Formula & Symmetry & Case & Functional & Remark & Incompressibility [GPa] \\
\hline
CoTi2O4 & Fd-3m, no. 227 & - & MACE-MPA-0 (machine-learned potential) & - & 163 \\
Ga2Al4Sb3As3 & P3m1, no. 156 & - & MACE-MPA-0 (machine-learned potential) & - & 60 \\
Al2SiSe & R-3m, no. 166 & - & HSE & - & 84 \\
SiN & Pnnm, no. 58 & under an applied pressure of 8 GPa & GGA-PBEsol & - & 116 \\
VNb2Mn3 & I4/mmm, no. 139 & - & MACE-MPA-0 (machine-learned potential) & - & 238 \\
Ga2Al4N3P3 & P3m1 & - & PET-MAD-S 1.6 (machine-learned potential) & - & 122 \\
Hf5Pt4Au & P4/mmm, no. 123 & - & GGA-PBEsol & - & 186 \\
Fr4AuBr3 & Cmmm, no. 65 & - & PET-MAD-S 1.6+D3(BJ) (machine-learned potential) & doubtful: it relaxed to a cell whose proportions differ from the given one's by over 8% & 13 \\
Hf2Fe2Zn & Immm, no. 71 & - & SevenNet-l3i5 (machine-learned potential) & - & 147 \\
ZrGeSeTe3 & Cmc21 & - & PET-OMat-S+D3(BJ) (machine-learned potential) & - & 33 \\
NbIr8 & I4/mmm & - & GFN1-xTB (tight binding) & - & 202 \\
BaAl2Hf2O8 & P-3 & on the lattice of BaAl2Ti2O8 & r²SCAN & - & 107 \\
CoIrNi4Zn2C2 & I4/mmm, no. 139 & - & PET-OMat-S (machine-learned potential) & - & 207 \\
BaMoS3 & Pm-3m, no. 221 & - & GGA-PBEsol & - & 98 \\
Cu2HgSnSeS2Te & Cm, no. 8 & - & GGA-PBEsol & - & 64 \\
LiSc4Co2 & R-3m, no. 166 & - & GGA-PBEsol & - & 82 \\
BaCrMoO6 & Cm & - & MACE-MPA-0 (machine-learned potential) & doubtful: it relaxed to a cell whose proportions differ from the given one's by over 8% & 49 \\
RuFeNi4 & Pmmm, no. 47 & - & SevenNet-0 (machine-learned potential) & - & 224 \\
TaSn2 & P6_222, no. 180 & - & PET-OMAD-S (machine-learned potential) & - & 128 \\
Sr3CaS4 & P4/mmm, no. 123 & - & GGA-PBEsol & - & 55 \\
Yb4SiSe3 & P2/c & - & PET-OMat-S (machine-learned potential) & - & 76 \\
ZrTiCo2 & P42/mmc & - & PET-OMat-S (machine-learned potential) & - & 129 \\
Co7Ni5 & Pmm2 & - & MACE-MPA-0 (machine-learned potential) & - & 212 \\
MgHfTe2 & P6_3/mmc, no. 194 & - & r²SCAN & - & 71 \\
Ta2Re4W & C2/m, no. 12 & - & MACE-MPA-0 (machine-learned potential) & - & 343 \\
Ru12Al2Ge & I4/m, no. 87 & - & PET-OMat-S (machine-learned potential) & - & 250 \\
Pd3Cd & Pm-3m & - & GGA-PBEsol & - & 169 \\
Ag6Au2In & Immm & - & MACE-MPA-0 (machine-learned potential) & - & 85 \\
MnPtGe & P6_3/mmc, no. 194 & - & r²SCAN & - & 128 \\
TaMo2 & P6_3/mmc, no. 194 & - & GGA-PBEsol & - & 247 \\
Sc2RuIr & Fm-3m, no. 225 & - & rev-vdW-DF2 & - & 166 \\
B5PAs3Sb & R3m, no. 160 & - & MACE-MPA-0 (machine-learned potential) & - & 159 \\